r²SCAN+rVV10 predicts that C<sub>14</sub>H<sub>14</sub>AgClN<sub>4</sub>O<sub>4</sub> (P-1, #2) has a formation energy of -0.04 eV/atom. DFT (r2SCAN) predicts that PbMgRa (P4/nmm, #129) has a formation energy of -0.55 eV/atom. r²SCAN+rVV10 predicts that MnCu<sub>2</sub>K<sub>2</sub>Te<sub>4</sub> (C2/m, #12) has a formation energy of -0.61 eV/atom. DFT (r2SCAN) gives GaCu<sub>2</sub>Sr (Pmmn, #59) a formation energy of -0.26 eV/atom.